When orthorhombic Cu2SiSe3 (No. 36) is calculated with r²SCAN, the NLO coefficient d_powder is 33.3 pm/V, the maximum SHG coefficient d for parallel pump and harmonic polarizations is 64.3 pm/V and the Miller δ is 0.052 pm/V. When monoclinic Ag3PtF7 (No. 8) is calculated with r²SCAN, the NLO coefficient d_powder is 8.85 pm/V, the maximum SHG coefficient d for parallel pump and harmonic polarizations is 20.2 pm/V and the Miller δ is 0.471 pm/V. When rhombohedral Bi3InS6 (No. 160) is calculated with r²SCAN, the NLO coefficient d_powder is 11.8 pm/V, the maximum SHG coefficient d for parallel pump and harmonic polarizations is 17.1 pm/V and the Miller δ is 0.014 pm/V. We ran r²SCAN on SrAl2(PO4)2F2 (P212121) and found that its NLO coefficient d_powder is 0.04 pm/V, its maximum SHG coefficient d for parallel pump and harmonic polarizations is 0.06 pm/V and its Miller δ is 0.011 pm/V. We ran r²SCAN on monoclinic Sr2Al2SiO7 (No. 4) and found that its NLO coefficient d_powder is 0.21 pm/V, its maximum SHG coefficient d for parallel pump and harmonic polarizations is 0.34 pm/V and its Miller δ is 0.037 pm/V. We ran r²SCAN on monoclinic BaSc2F8 (No. 5) and found that its NLO coefficient d_powder is 0.41 pm/V, its maximum SHG coefficient d for parallel pump and harmonic polarizations is 0.63 pm/V and its Miller δ is 0.175 pm/V. When wurtzite BeS is calculated with r²SCAN, the NLO coefficient d_powder is 1.66 pm/V, the maximum SHG coefficient d for parallel pump and harmonic polarizations is 3.80 pm/V and the Miller δ is 0.027 pm/V. We ran r²SCAN on monoclinic Ag2CdSiSe2S2 (No. 5) and found that its NLO coefficient d_powder is 11.5 pm/V, its maximum SHG coefficient d for parallel pump and harmonic polarizations is 20.4 pm/V and its Miller δ is 0.070 pm/V. When hexagonal Sr4OCl6 (No. 186) is calculated with r²SCAN, the NLO coefficient d_powder is 0.08 pm/V, the maximum SHG coefficient d for parallel pump and harmonic polarizations is 0.18 pm/V and the Miller δ is 0.010 pm/V. We ran r²SCAN on CoAl3O6 (R3) and found that its NLO coefficient d_powder is 5.36 pm/V, its maximum SHG coefficient d for parallel pump and harmonic polarizations is 9.44 pm/V and its Miller δ is 0.172 pm/V. When Ca(SCN)2·4H2O (P3221) is calculated with r²SCAN, the NLO coefficient d_powder is 0.19 pm/V, the maximum SHG coefficient d for parallel pump and harmonic polarizations is 0.28 pm/V and the Miller δ is 0.041 pm/V. We ran r²SCAN on cubic VRhSn (No. 216) and found that its NLO coefficient d_powder is 276 pm/V, its maximum SHG coefficient d for parallel pump and harmonic polarizations is 377 pm/V, its index of refraction (n) is 5.464 and its Miller δ is 0.011 pm/V. We ran r²SCAN on cubic Cd3BeTe4 (No. 215) and found that its NLO coefficient d_powder is 36.0 pm/V, its maximum SHG coefficient d for parallel pump and harmonic polarizations is 49.2 pm/V, its index of refraction (n) is 2.723 and its Miller δ is 0.136 pm/V. When hexagonal Nd3CuGeS7 (No. 173) is calculated with r²SCAN, the NLO coefficient d_powder is 3.68 pm/V, the maximum SHG coefficient d for parallel pump and harmonic polarizations is 4.29 pm/V and the Miller δ is 0.017 pm/V. When tetragonal Ag2GaBSe4 (No. 82) is calculated with r²SCAN, the NLO coefficient d_powder is 40.6 pm/V, the maximum SHG coefficient d for parallel pump and harmonic polarizations is 55.4 pm/V and the Miller δ is 0.120 pm/V. When monoclinic In3AsP2 (No. 9) is calculated with r²SCAN, the NLO coefficient d_powder is 88.3 pm/V, the maximum SHG coefficient d for parallel pump and harmonic polarizations is 121 pm/V and the Miller δ is 0.103 pm/V.